Calculated properties

antiferroelectric lead zirconate, interstitial Au atom (Au$_{\mathrm{i}}$) by DD-RSH-CAM (remark: this charge state isn't settled) => distance from the Au atom to its nearest neighbour, O (charge +5) 1.97 Å, distance from the Au atom to its nearest neighbour, O (charge +4) 1.97 Å, distance from the Au atom to its nearest neighbour, O (charge +3) 1.98 Å, distance from the Au atom to its nearest neighbour, O (charge +1) 2.05 Å, distance from the Au atom to its nearest neighbour, O (charge -1) 2.54 Å, distance from the Au atom to its nearest neighbour, Pb (charge -3) 2.63 Å
YAG (YAG), Au atom occupying an Y lattice site (Au$_{\mathrm{Y}}$) by HSE06 => distance from the Au atom to its nearest neighbour, O (charge -1) 2.22 Å, displacement of the Au atom from the lattice site (charge -1) 0.11 Å, distance from the Au atom to its nearest neighbour, O (charge -2) 2.47 Å, displacement of the Au atom from the lattice site (charge -2) 0.01 Å